When TaWCoTl [I4/mmm] is calculated with r²SCAN, the calculated density is 14.78 g cm⁻³, the energy relative to the most stable decomposition products is 157 meV/atom, the E_coh per atom is 5.63 eV per atom and the DOS at the Fermi level is 0.41 per eV per atom. When trirutile LiTaWO₆ is calculated with r²SCAN, the calculated density is 7.65 g cm⁻³, the energy relative to the most stable decomposition products is -6 meV/atom and the E_coh per atom is 6.51 eV per atom. We ran r²SCAN on BaLaCuTiO₆ [P4/mmm] and found that its calculated density is 6.57 g cm⁻³, its energy relative to the most stable decomposition products is 18 meV/atom, its E_coh per atom is 5.98 eV per atom and its DOS at the Fermi level is 0.05 per eV per atom. We ran PBE0 on monazite-type NdAsO₄ and found that its calculated density is 5.88 g cm⁻³. We ran r²SCAN on SrUPt₂ [Pmmn] and found that its calculated density is 12.00 g cm⁻³, its energy relative to the most stable decomposition products is 0 meV/atom, its E_coh per atom is 5.53 eV per atom and its DOS at the Fermi level is 0.82 per eV per atom. We ran r²SCAN on Pb₂PoO₆ [P3̄1m] and found that its calculated density is 9.25 g cm⁻³, its energy relative to the most stable decomposition products is 60 meV/atom and its E_coh per atom is 3.71 eV per atom. When Ta2BS2 [R-3m] is calculated with r2SCAN+rVV10, the calculated density is 8.88 g cm⁻³, the energy relative to the most stable decomposition products is 59 meV/atom, the E_coh per atom is 6.90 eV per atom and the DOS at the Fermi level is 0.26 per eV per atom. When Sc₂CuC [P4/nmm] is calculated with r²SCAN, the calculated density is 4.55 g cm⁻³, the energy relative to the most stable decomposition products is 88 meV/atom, the E_coh per atom is 5.31 eV per atom and the DOS at the Fermi level is 0.54 per eV per atom. When CaMg₅Ni₂O₈ [I4/mmm] is calculated with r2SCAN+U+rVV10, the calculated density is 4.33 g cm⁻³ and the energy relative to the most stable decomposition products is 59 meV/atom. When LiMg₂AlV₄O₈ [I4̄2d] is calculated with r2SCAN+U, the calculated density is 4.54 g cm⁻³ and the energy relative to the most stable decomposition products is 32 meV/atom. When Ga₂Al₂GeSb₂Te [P2₁2₁2] is calculated with r2SCAN+rVV10, the calculated density is 4.79 g cm⁻³, the energy relative to the most stable decomposition products is 13 meV/atom and the E_coh per atom is 3.44 eV per atom. When Ta₂CdC [P3̄m1] is calculated with r²SCAN, the calculated density is 13.04 g cm⁻³, the energy relative to the most stable decomposition products is 71 meV/atom, the E_coh per atom is 6.60 eV per atom and the DOS at the Fermi level is 0.31 per eV per atom. We ran r2SCAN+rVV10 on Ba₃Zr₂S₇ [P4₂/mnm] and found that its calculated density is 4.26 g cm⁻³, its energy relative to the most stable decomposition products is -1 meV/atom and its E_coh per atom is 5.56 eV per atom. We ran r²SCAN on Ti₂TaO₂N [C2/m] and found that its calculated density is 7.97 g cm⁻³, its energy relative to the most stable decomposition products is 185 meV/atom, its E_coh per atom is 6.82 eV per atom and its DOS at the Fermi level is 0.12 per eV per atom. When Lu₃AlO₆ [R3̄] is calculated with r²SCAN, the calculated density is 8.71 g cm⁻³, the energy relative to the most stable decomposition products is 33 meV/atom and the E_coh per atom is 7.07 eV per atom. We ran r²SCAN on Li₂OsSi [I4/mmm] and found that its calculated density is 6.08 g cm⁻³, its energy relative to the most stable decomposition products is 144 meV/atom, its E_coh per atom is 4.17 eV per atom and its DOS at the Fermi level is 0.24 per eV per atom.